{"compound": "Ba2Sc2Ag2S4TeSe", "space_group": "Amm2", "method": "DFT (LDA)", "remark": "doubtful: it includes the strain energy of another functional's geometry", "formation energy referenced to the Cmcm phases of BaScAgS2Se and BaScAgS2Te [meV/atom]": 7.133}